Computed values

Calculations on Pt₃Ni (space group No. 123) (+1.6% uniaxial strain along [001]) with PBEsol+SOC yield a density of states within about 0.2 eV of the Fermi energy of 1.534 states/eV per atom, a maximum local spin moment of 0.639 Bohr magnetons and a magnitude of the largest atomic orbital magnetic moment of 0.047 Bohr magnetons.
With MS2, we obtain for Ag₃Cd (space group No. 221) (on the lattice of Ag3In) a density of states within about 0.2 eV of the Fermi energy of 0.275 states/eV per atom.
With rev-vdW-DF2, we obtain for NbMoS₄ (space group No. 160) (at 1.5 GPa) (remark: doubtful: the average over energy may be far from the value at the Fermi level itself, and can even change the other way) a density of states within about 0.2 eV of the Fermi energy of 0.442 states/eV per atom.
Calculations on FeAgO₄ (space group No. 82) (+0.8% biaxial strain in the (100) plane) with PBEsol yield a density of states within about 0.2 eV of the Fermi energy of 0.559 states/eV per atom, a spin polarization near the Fermi level of 80.76 %, a maximum local spin moment of 0.708 Bohr magnetons, an energy relative to the unstrained structure of 0.328 meV/atom and a mean in-plane stress σ∥ (positive = tensile) of 0.413 GPa.
Calculations on URhGa5 (space group P4/mmm) (+2.4% uniaxial strain along [100]) with optB86b-vdW yield a density of states within about 0.2 eV of the Fermi energy of 0.638 states/eV per atom.
With r2SCAN, we obtain for CrNi2Al (space group Fm-3m) a density of states within about 0.2 eV of the Fermi energy of 0.816 states/eV per atom, a mean Fermi velocity ⟨vF⟩ of 3.114 10⁵ m/s, a spin polarization near the Fermi level of -9.54 % and a maximum local spin moment of 3.167 Bohr magnetons.
Calculations on Sn₂TiSe₆ (space group No. 162) with r2SCAN yield a density of states within about 0.2 eV of the Fermi energy of 0.167 states/eV per atom.
With OFR2, we obtain for ordered Ge₁.₅Si₁.₅C₂ (space group No. 44) (+1.5% shear strain between [010] and [100]) a density of states within about 0.2 eV of the Fermi energy of 0.126 states/eV per atom.
Calculations on SbCuTe₂ (space group No. 11) (on the lattice of NbCuTe2) with PBEsol yield a density of states within about 0.2 eV of the Fermi energy of 0.340 states/eV per atom.
With PBEsol, we obtain for Au₄Ag₂Cd₃ (space group No. 12) (-1.6% biaxial strain in the (010) plane) a density of states within about 0.2 eV of the Fermi energy of 0.302 states/eV per atom, an energy relative to the unstrained structure of 4.325 meV/atom and a mean in-plane stress σ∥ (positive = tensile) of -2.538 GPa.
With LDA, we obtain for ScAl₂ (space group No. 191) a density of states within about 0.2 eV of the Fermi energy of 0.383 states/eV per atom and a mean Fermi velocity ⟨vF⟩ of 5.394 10⁵ m/s.
With PBEsol, we obtain for Ba₂BiVN₄ (space group No. 99) (at 8 GPa) a density of states within about 0.2 eV of the Fermi energy of 0.200 states/eV per atom.
With r2SCAN, we obtain for Hf5MoIr4 (space group P4/mmm) a density of states within about 0.2 eV of the Fermi energy of 0.569 states/eV per atom.
With r2SCAN+D4, we obtain for Ga₃PAs₂ (space group No. 71) a density of states within about 0.2 eV of the Fermi energy of 0.488 states/eV per atom.
With MS-B86bl, we obtain for Sc₃NiCu₂Al₃ (space group No. 189) a density of states within about 0.2 eV of the Fermi energy of 0.539 states/eV per atom.
Calculations on TiNi₃Au₂ (space group No. 65) (on the lattice of TiPd3Au2) with r2SCAN yield a density of states within about 0.2 eV of the Fermi energy of 0.601 states/eV per atom.